Calculated properties

When the point defect Ga_Ta in tetragonal Ta4N5 [I4/m] is calculated with r2SCAN meta-GGA (remark: not checked against measurements), the solution energy (against bulk Ga and bulk Ta) is 2.92 eV.
When an extra Mg atom in amorphous CaMgSi2O6 (charge +1, Fermi level at mid-gap, mean over cells' lowest sites) is calculated with HSE06 on r2SCAN geometries (remark: not checked against measurements; a learned potential made the glass; charge or spin leaves the guest in some cells; an electronic state is unsure), the solution energy (against a free Mg atom) is -2.20 eV.
When an extra Li atom in amorphous Ru80P20 (relaxed from the largest voids, mean over sites) is calculated with RPBE on r2SCAN geometries (remark: not checked against measurements; a learned potential made the glass), the solution energy (against bulk Li) is -0.05 eV and the solution energy at the easiest hop's saddle (against bulk Li) is 1.12 eV.
When Sb on Nb's site in Nb [Im-3m] is calculated with optB86b-vdW on r2SCAN geometries (remark: not checked against measurements), the solution energy (against bulk Sb) is -0.90 eV.
We ran r2SCAN meta-GGA on the point defect Nb_Si in cubic RuSi [Pm-3m] (rich limits from the elemental reference phases or the onset of spontaneous vacancy formation, neglecting secondary compound phases) (remark: not checked against measurements; may not be converged with the cell's size) and found that its solution energy (Ru-rich, Nb from bulk Nb) is 0.65 eV and its solution energy (Si-rich, Nb from bulk Nb) is 0.92 eV.
We ran r2SCAN+rVV10 on r2SCAN geometries on an extra Zn atom in amorphous SiOCN with 11% H (charge +1, Fermi level at mid-gap, mean over cells' lowest sites) (remark: not checked against measurements; the glass is a bond-switching model) and found that its solution energy (against bulk Zn) is 2.14 eV and its solution energy (against a free Zn atom) is 0.45 eV.
When an added In atom in a-Y2O3 (charge state +2, E_F at midgap, averaged over the lowest-energy site of each cell) is calculated with DD-PBE0 on r2SCAN geometries (remark: not checked against measurements; a learned potential made the glass; the glass settled further in some cells), the solution energy (against a free In atom) is -1.51 eV.
We ran r2SCAN+rVV10 on one Ar atom in amorphous phase of Zr2Al2O7 (lowest-energy site in one cell, centered 2.15 Å from the nearest atom of the pristine glass, shortest contact Ar–O 2.60 Å) (remark: not checked against measurements; a learned potential made the glass) and found that its solution energy (from the free gas, negative if bound) is 1.23 eV and its zero-point correction to the solution energy is 0.03 eV.
When the point defect Pt_C in trigonal W2C [P-31m] (most stable of the symmetry-inequivalent sites) is calculated with RPBE on r2SCAN geometries (remark: not checked against measurements), the solution energy (against bulk Pt and diamond) is 4.66 eV.
We ran r2SCAN meta-GGA on the point defect Rh_i in hexagonal Ta5N6 [P6_3/mcm] (remark: not checked against measurements; the ideal crystal is unstable in this method) and found that its solution energy (against bulk Rh) is 3.99 eV.
When the point defect Cu_Ti in orthorhombic TiSi [Pnma] (rich limits from the elemental reference phases or the onset of spontaneous vacancy formation, neglecting secondary compound phases) is calculated with r2SCAN meta-GGA (remark: not checked against measurements), the solution energy (Ti-rich, Cu from bulk Cu) is 3.11 eV and the solution energy (Si-rich, Cu from bulk Cu) is 1.50 eV.
We ran r2SCAN+rVV10 on r2SCAN geometries on an added W atom in a-HfAl2O5 (charge state +1, E_F at midgap, averaged over the lowest-energy site of each cell) (remark: not checked against measurements; a learned potential made the glass; the glass settled further in some cells) and found that its solution energy (against bulk W) is 4.07 eV and its solution energy (against a free W atom) is -4.28 eV.
When the point defect Sc_Si in cubic Ni3Si [Pm-3m] (rich limits from the elemental reference phases or the onset of spontaneous vacancy formation, neglecting secondary compound phases) is calculated with optB86b-vdW on r2SCAN geometries (remark: not checked against measurements), the solution energy (Ni-rich, Sc from bulk Sc) is -1.39 eV and the solution energy (Si-rich, Sc from bulk Sc) is 0.41 eV.
We ran PBEsol on r2SCAN geometries on the point defect Ga_Ta in hexagonal TaSi2 [P6_222] (rich limits from the elemental reference phases or the onset of spontaneous vacancy formation, neglecting secondary compound phases) (remark: not checked against measurements) and found that its solution energy (Ta-rich, Ga from bulk Ga) is 4.08 eV and its solution energy (Si-rich, Ga from bulk Ga) is 2.33 eV.
When the point defect B_i in cubic AuAl2 [Fm-3m] (energetically most favorable site, B supplied by B2H6 precursor, H2 given off) is calculated with r2SCAN+rVV10 on rescaled r2SCAN geometries (remark: not checked against measurements; the lowest interstitial has a host atom off its site, which may take a high barrier to reach), the solution energy (without zero-point energy) is 2.73 eV and the solution energy (with zero-point energy from r2SCAN) is 2.36 eV.
We ran PBEsol on r2SCAN geometries on the point defect Pt_Si in orthorhombic Ni2Si [Pnma] (remark: not checked against measurements) and found that its solution energy (against bulk Pt and bulk Si) is 2.09 eV.
When the point defect Mn_Mo in hexagonal MoP [P-6m2] (rich limits from the elemental reference phases or the onset of spontaneous vacancy formation, neglecting secondary compound phases) is calculated with r2SCAN meta-GGA (remark: not checked against measurements), the solution energy (Mo-rich, Mn from bulk Mn) is 0.90 eV and the solution energy (P-rich, Mn from bulk Mn) is -0.51 eV.
When Ir on N's site in VN [P-6m2] is calculated with r2SCAN meta-GGA (remark: not checked against measurements; may not be converged with the cell's size), the solution energy (against bulk Ir and N2) is 10.07 eV.
When an extra Pt atom in amorphous Ru70Ta30 (relaxed from the largest voids, mean over sites) is calculated with PBEsol on r2SCAN geometries (remark: not checked against measurements; a learned potential made the glass), the solution energy (against bulk Pt) is -0.55 eV and the solution energy at the easiest hop's saddle (against bulk Pt) is 1.43 eV.
We ran RPBE on r2SCAN geometries on the point defect Au_Nb in tetragonal NbAl3 [I4/mmm] (remark: not checked against measurements) and found that its solution energy (against bulk Au and bulk Nb) is 1.83 eV.
We ran DD-PBE0 on r2SCAN geometries on an added Rh atom in a-GeS2 (charge state +2, E_F at midgap, averaged over the lowest-energy site of each cell) (remark: not checked against measurements; a learned potential made the glass; the guest binds to a flaw of the glass in some cells; an electronic state is unsure; charge or spin leaves the guest in some cells; the glass settled further in some cells) and found that its solution energy (against a free Rh atom) is -2.99 eV.
When the bound O–vacancy pair, with the vacancy on the V site, in hexagonal V2AlC [P6_3/mmc] (O with 3 Al and 1 V neighbors, incl. vacancy formation, μ_O from H2O with H2 released, μ_V from pure V) is calculated with r2SCAN meta-GGA (remark: not checked against measurements), the solution energy (without zero-point energy) is 2.51 eV and the solution energy (with zero-point energy) is 2.31 eV.
We ran RPBE on r2SCAN geometries on the point defect Ag_Nb in hexagonal NbN [P-6m2] (remark: not checked against measurements) and found that its solution energy (against bulk Ag and bulk Nb) is 4.77 eV.
When one H2 molecule in amorphous phase of Hf2Si2O5N2 (lowest-energy site in one cell, centered 2.5 Å from the nearest atom of the pristine glass, shortest contact H–O 2.47 Å) is calculated with r2SCAN+rVV10 (remark: not checked against measurements; a learned potential made the glass), the solution energy (from the free gas, negative if bound) is 0.02 eV and the zero-point correction to the solution energy is 0.12 eV.
When the point defect Be_i in cubic Mo3Si [Pm-3n] is calculated with r2SCAN meta-GGA (remark: not checked against measurements), the solution energy (against bulk Be) is 4.56 eV.
We ran r2SCAN meta-GGA on a vanadium dopant on an Al site in cubic PtAl2 [Fm-3m] (rich limits from the elemental reference phases or the onset of spontaneous vacancy formation, neglecting secondary compound phases) (remark: not checked against measurements) and found that its solution energy (Pt-rich, V from bulk V) is -0.12 eV and its solution energy (Al-rich, V from bulk V) is 1.33 eV.
We ran optB86b-vdW on r2SCAN geometries on In on Ti's site in TiN [Fm-3m] (remark: not checked against measurements) and found that its solution energy (against bulk In and bulk Ti) is 6.22 eV.
We ran r2SCAN+rVV10 on r2SCAN geometries on an added Co atom in a-GeO2 (charge state +2, E_F at midgap, averaged over the lowest-energy site of each cell) (remark: not checked against measurements; a learned potential made the glass) and found that its solution energy (against bulk Co) is 0.13 eV and its solution energy (against a free Co atom) is -4.77 eV.
When the point defect Sb_Hf in hexagonal Hf [P6_3/mmc] is calculated with PBEsol on r2SCAN geometries (remark: not checked against measurements), the solution energy (against bulk Sb) is -1.02 eV.
We ran PBEsol on r2SCAN geometries on interstitial Sn in HfC [Fm-3m] (remark: not checked against measurements; it pushes an atom of C off its site) and found that its solution energy (against bulk Sn) is 9.61 eV.
When an added Si atom in a-Ru80P20 (inserted into the largest voids, then relaxed, average over sites) is calculated with PBEsol on r2SCAN geometries (remark: not checked against measurements; a learned potential made the glass), the solution energy (against bulk Si) is -0.83 eV.
We ran PBEsol on r2SCAN geometries on the point defect Bi_Ti in cubic TiC [Fm-3m] (rich limits from the elemental reference phases or the onset of spontaneous vacancy formation, neglecting secondary compound phases) (remark: not checked against measurements) and found that its solution energy (Ti-rich, Bi from bulk Bi) is 8.36 eV and its solution energy (C-rich, Bi from bulk Bi) is 7.69 eV.